Simulation summary

With r²SCAN+rVV10, we obtain for the reaction SiHCl* → SiCl* + H* (decomposition of an adsorbed fragment; the group's H moves to a surface Ge atom that is two bonds from its site) bridging the two atoms of one dimer (Ge and Ge) on Si(001)-2×1 surface terminated by a top layer of Ge, otherwise free of adsorbates (computational cell spanning 2.36 nm^2) a final length of the H-Ge bond formed in the reaction of 1.54 Å.